Simulation summary

Q: What does HSE06 hybrid DFT give for the (100) intermetallic FeIr₂ surface in C2/m, #12 (4.7 Å film) (remark: not the ground state)?
A: The calculated bandgap is 0.00 eV.

Q: What does AM05 give for Ba3Sr5Mg in Imm2?
A: The calculated bandgap is 0.00 eV.

Task: estimate the N12-SX result for cesium lithium titanium fluoride (CsLiTiF₆) in P312, #149.
Answer: calculated bandgap 6.93 eV

Task: estimate the HSE06 hybrid DFT result for the (110) surface of yttrium molybdenum nitride (YMoN₃) in P2₁/m, #11 (11.9 Å film).
Answer: calculated bandgap 2.38 eV

Q: What does HSE06 hybrid DFT give for a (100) film of LaRhPdP2 (about 8 Å thick (on the ordered crystal's own axes), with Y for the outermost La)?
A: The calculated bandgap is 0.00 eV.

Task: estimate the rSCAN result for SnWSe4 in P2/m.
Answer: calculated bandgap 0.00 eV

Q: What does HSE06 hybrid DFT give for the (100) surface of vanadium nitride (V₄N₃) in I4/mmm, #139 (8.1 Å film)?
A: The calculated bandgap is 0.00 eV.

Task: estimate the HSE06 hybrid DFT result for the (100) Cs₂OsO₂Cl₄ surface in I4/mmm, #139 (14.4 Å film).
Answer: calculated bandgap 3.19 eV